With r2SCAN+U, we obtain for scheelite-type barium molybdate (I4_1/a) a G-modulus of 26 GPa and a Young's modulus of 68 GPa.